Calculations on HfZr3N (Pm-3m) with DFT (LDA) yield an electronic DOS in a window of about ±0.2 eV centered on the Fermi energy of 0.791 states/eV per atom, a modulus of rigidity (Hill average) of 83.90 GPa, a modulus of elasticity (Hill average) of 213.4 GPa, a stiffness matrix element C11 of 251.1 GPa, a stiffness matrix element C12 of 108.0 GPa and a stiffness matrix element C44 of 93.33 GPa.